Computed values

a bilayer of SnSSe (Se-Sn-S from the bottom) on SnSe2 in AbC AcB stacking, sites lettered from the bottom, anions in capitals, strained to a common lattice by LDA (remark: not checked against measurements) → valence band edge Ev relative to the vacuum above the top surface -6.246 eV, conduction-band minimum (CBM) measured from the upper-surface vacuum level -5.675 eV
a bilayer of H-WSeTe (Te-W-Se from the bottom) on H-WSeTe (Se-W-Te from the bottom) in AbA CbC stacking, sites lettered from the bottom, anions in capitals by r2SCAN+rVV10 (remark: not checked against measurements) → valence-band maximum (VBM) at K vs. vacuum above the slab -5.525 eV, projected weight of the highest-energy valence band state on layer 1 from the bottom 50 %, projected weight of the highest-energy valence band state on layer 2 from the bottom 50 %, CBM at 0.58 of Γ→K vs. vacuum (top surface) -4.054 eV, layer-projected weight of the conduction band minimum (CBM) on layer 1 from the bottom 50 %, layer-projected weight of the conduction band minimum (CBM) on layer 2 from the bottom 50 %
bilayer of GaSe-type Ga2SSe (Se-Ga-Ga-S from the bottom) on GaS in AbbA BccB stacking, site letters run upward, cations lowercase and anions uppercase, layers constrained to equal in-plane lattice constants by HSE06 on r2SCAN+rVV10 geometries (remark: not checked against measurements) → vacuum-aligned VBM (upper-side vacuum as zero, at 0.17 of the Γ-to-K path) -6.519 eV, projected weight of the highest-energy valence band state on layer 1 from the bottom 36 %, projected weight of the highest-energy valence band state on layer 2 from the bottom 64 %, conduction band minimum at M relative to the top vacuum level -3.836 eV, layer-projected weight of the conduction band minimum (CBM) on layer 1 from the bottom 92 %, layer-projected weight of the conduction band minimum (CBM) on layer 2 from the bottom 8 %
a 3-layer stack of α-In2Se3-type Ga2Se3 (fourfold side up) in AcBbA BaCcB CbAaC stacking, sites lettered from the bottom, anions in capitals by rev-vdW-DF2 with spin-orbit coupling (remark: not checked against measurements; rough, as the gap is nearly or fully closed) → E_VBM − E_vac(top) at 0.29 of the way from Γ to M -4.104 eV, projected weight of the highest-energy valence band state on layer 1 from the bottom 100 %, projected weight of the highest-energy valence band state on layer 2 from the bottom 0.00 %, projected weight of the highest-energy valence band state on layer 3 from the bottom 0.00 %, CBM energy at the Γ point referenced to the top-surface vacuum level -4.170 eV, layer-projected weight of the conduction band minimum (CBM) on layer 1 from the bottom 100 %
vdW heterobilayer (top layer MgBr2, bottom layer HfSe2, 0° twist, AbC BcA stacking), site letters run upward, cations lowercase and anions uppercase, layers constrained to equal in-plane lattice constants by r2SCAN+rVV10 (remark: not checked against measurements) → VBM at Γ relative to the vacuum level above -5.900 eV, projected weight of the highest-energy valence band state on layer 1 from the bottom 100 %, projected weight of the highest-energy valence band state on layer 2 from the bottom 0.00 %, conduction band minimum at M relative to the top vacuum level -4.880 eV, layer-projected weight of the conduction band minimum (CBM) on layer 1 from the bottom 100 %, layer-projected weight of the conduction band minimum (CBM) on layer 2 from the bottom 0.00 %
4-layer GaS with AbbA BccB CaaC AccA stacking, stacking notation starts at the bottom, capitals mark anions by optB86b-vdW (remark: not checked against measurements) → valence band edge Ev relative to the vacuum above the top surface -5.907 eV, conduction-band minimum (CBM) measured from the upper-surface vacuum level -4.110 eV
a 6-layer stack of WSe2 in AbA BcB CaC BcB CaC BcB stacking, sites lettered from the bottom, anions in capitals by rev-vdW-DF2 (remark: not checked against measurements) → valence band edge Ev relative to the vacuum above the top surface -5.050 eV, conduction-band minimum (CBM) measured from the upper-surface vacuum level -4.015 eV
monolayer GaSe-type AlSe on a polar monolayer of CuInP2Se6, √3×√3 on 1×1 cells, rotated by 30°, the polar layer strained to fit, the polar layer's dipole away from GaSe-type AlSe, which lies on its side without the Cu by rev-vdW-DF2 with spin-orbit coupling (remark: not checked against measurements) → E_VBM referred to the vacuum level above, at Γ after zone folding into the supercell BZ -5.846 eV, projected weight of the highest-energy valence band state on layer 1 from the bottom 100 %, projected weight of the highest-energy valence band state on layer 2 from the bottom 0.00 %, conduction band minimum at the supercell Γ point relative to the vacuum level above -5.019 eV, layer-projected weight of the conduction band minimum (CBM) on layer 1 from the bottom 97 %, layer-projected weight of the conduction band minimum (CBM) on layer 2 from the bottom 3 %
a bilayer of H-WSTe (Te-W-S from the bottom) on H-WSTe (S-W-Te from the bottom) in AbA CbC stacking, sites lettered from the bottom, anions in capitals by rev-vdW-DF2 (remark: not checked against measurements) → valence band edge Ev relative to the vacuum above the top surface -5.939 eV, conduction-band minimum (CBM) measured from the upper-surface vacuum level -4.818 eV
single quintuple layer of Al2Se2Te in the α-In2Se3 type with Se-Al-Se-Al-Te atomic sheets from the bottom, relaxed from a polar start, tetrahedral metal below and octahedral metal above by LDA (remark: not checked against measurements) → valence band edge Ev relative to the vacuum above the top surface -5.250 eV, conduction-band minimum (CBM) measured from the upper-surface vacuum level -5.060 eV
an α-In2Se3-type monolayer of In2S2Se (S-In-S-In-Se from the bottom), relaxed from a polar start, fourfold metal below and sixfold above by PBEsol with spin-orbit coupling (remark: not checked against measurements; another form is lower than the polar one) → VBM at Γ relative to the vacuum level above -6.111 eV, CBM energy at the Γ point referenced to the top-surface vacuum level -5.724 eV
an SnS-type monolayer of PbSnS2 (Sn and S above, Pb and S below), relaxed from a polar start by r2SCAN+rVV10 (remark: not checked against measurements) → VBM relative to the vacuum level above, at 0.80 of the Γ–X line measured from Γ -5.006 eV, CBM energy at the Γ point referenced to the top-surface vacuum level -3.222 eV
bilayer of α-In2Se3-type In2Te3 (fourfold side down) in AbBcA CbBaC stacking, stacking notation starts at the bottom, capitals mark anions by rev-vdW-DF2 with spin-orbit coupling (remark: not checked against measurements; rough, as the gap is nearly or fully closed; a layer's own planes slip at some shifts, so it may keep its form only by symmetry) → VBM at Γ relative to the vacuum level above -5.486 eV, projected weight of the highest-energy valence band state on layer 1 from the bottom 73 %, projected weight of the highest-energy valence band state on layer 2 from the bottom 27 %, E_CBM − E_vac(top) at 0.90 of the way from Γ to M -5.489 eV, layer-projected weight of the conduction band minimum (CBM) on layer 1 from the bottom 94 %, layer-projected weight of the conduction band minimum (CBM) on layer 2 from the bottom 6 %
bilayer of HfSSe (S-Hf-Se from the bottom) on HfSSe (Se-Hf-S from the bottom) in AcB CaB stacking, stacking notation starts at the bottom, capitals mark anions by rev-vdW-DF2 with spin-orbit coupling (remark: not checked against measurements) → VBM at Γ relative to the vacuum level above -5.757 eV, projected weight of the highest-energy valence band state on layer 1 from the bottom 35 %, projected weight of the highest-energy valence band state on layer 2 from the bottom 65 %, conduction band minimum at M relative to the top vacuum level -5.251 eV, layer-projected weight of the conduction band minimum (CBM) on layer 1 from the bottom 71 %, layer-projected weight of the conduction band minimum (CBM) on layer 2 from the bottom 29 %
monolayer boron phosphide on a polar monolayer of α-In2Se3-type Ga2S3, 2×2 on √3×√3 cells, rotated by 30°, the polar layer strained to fit, the polar layer's dipole away from boron phosphide, which lies on its sixfold side by optB86b-vdW (remark: not checked against measurements; rough, as the gap is nearly or fully closed) → valence band edge Ev relative to the vacuum above the top surface -5.334 eV, conduction-band minimum (CBM) measured from the upper-surface vacuum level -5.310 eV
bilayer of H-MoSTe (S-Mo-Te from the bottom) in AbA CbC stacking, stacking notation starts at the bottom, capitals mark anions by LDA (remark: not checked against measurements; rough, as the gap is nearly or fully closed) → valence band edge Ev relative to the vacuum above the top surface -3.680 eV, conduction-band minimum (CBM) measured from the upper-surface vacuum level -3.547 eV
bilayer of GaSe-type GaInS2 (S-Ga-In-S from the bottom) in AbbA CaaC stacking, stacking notation starts at the bottom, capitals mark anions by LDA (remark: not checked against measurements) → valence band edge Ev relative to the vacuum above the top surface -6.520 eV, conduction-band minimum (CBM) measured from the upper-surface vacuum level -5.052 eV
monolayer TaOFCl (NbOI2 type, ordered Cl/F bridges, metals paired across the chlorine bridges), after relaxation of an initially polar structure by r2SCAN+rVV10 (remark: not checked against measurements; it has no polar well) → valence band maximum relative to the vacuum above (at X) -5.550 eV, CB edge position (Y point) vs. top vacuum level -4.520 eV
a bilayer of GaSe-type GaInS2 (S-In-Ga-S from the bottom) on HfSe2 in AbC BccB stacking, sites lettered from the bottom, anions in capitals, strained to a common lattice by HSE06 on r2SCAN+rVV10 geometries (remark: not checked against measurements) → VBM at Γ relative to the vacuum level above -5.676 eV, projected weight of the highest-energy valence band state on layer 1 from the bottom 100 %, projected weight of the highest-energy valence band state on layer 2 from the bottom 0.00 %, conduction band minimum at M relative to the top vacuum level -4.477 eV, layer-projected weight of the conduction band minimum (CBM) on layer 1 from the bottom 99 %, layer-projected weight of the conduction band minimum (CBM) on layer 2 from the bottom 1 %
vertical stack of monolayer HfSe2 (top) and polar monolayer CuBiP2Se6 (bottom), √3×√3-on-1×1 heterostructure, rotation angle θ = 30°, misfit strain in the polar layer, which is polarized toward the HfSe2 on its Cu-containing side by HSE06 on r2SCAN+rVV10 geometries (remark: not checked against measurements) → valence band maximum relative to the vacuum above (at 0.50 of the way from Γ to M in the supercell's folded zone) -6.013 eV, projected weight of the highest-energy valence band state on layer 1 from the bottom 97 %, projected weight of the highest-energy valence band state on layer 2 from the bottom 3 %, conduction band edge at M in the supercell's folded zone, relative to the vacuum above -4.823 eV, layer-projected weight of the conduction band minimum (CBM) on layer 1 from the bottom 1 %, layer-projected weight of the conduction band minimum (CBM) on layer 2 from the bottom 99 %
a bilayer of ZrSSe (S-Zr-Se from the bottom) on ZrSSe (Se-Zr-S from the bottom) in AcB CaB stacking, sites lettered from the bottom, anions in capitals by rev-vdW-DF2 with spin-orbit coupling (remark: not checked against measurements) → VBM at Γ relative to the vacuum level above -5.882 eV, projected weight of the highest-energy valence band state on layer 1 from the bottom 39 %, projected weight of the highest-energy valence band state on layer 2 from the bottom 61 %, conduction band minimum at M relative to the top vacuum level -5.399 eV, layer-projected weight of the conduction band minimum (CBM) on layer 1 from the bottom 76 %, layer-projected weight of the conduction band minimum (CBM) on layer 2 from the bottom 24 %
bilayer of MoSiGeN4 (N-Ge-N-Mo-N-Si-N from the bottom) on MoSi2N4 in AbBcBbA CaAbAaC stacking, site letters run upward, cations lowercase and anions uppercase, layers constrained to equal in-plane lattice constants by rev-vdW-DF2 (remark: not checked against measurements) → valence band edge Ev relative to the vacuum above the top surface -5.006 eV, conduction-band minimum (CBM) measured from the upper-surface vacuum level -3.942 eV
heterobilayer of antiparallel GaSe-type AlSe stacked on HfSe2 in the AbC AccA configuration, site letters run upward, cations lowercase and anions uppercase, layers constrained to equal in-plane lattice constants by optB86b-vdW (remark: not checked against measurements) → valence band edge Ev relative to the vacuum above the top surface -5.578 eV, conduction-band minimum (CBM) measured from the upper-surface vacuum level -5.061 eV
NbOI2 monolayer (NbOI2 structure type), relaxed from an initially polar configuration at a biaxial strain of +4% by PBEsol (remark: not checked against measurements) → valence band edge Ev relative to the vacuum above the top surface -5.205 eV, conduction-band minimum (CBM) measured from the upper-surface vacuum level -4.239 eV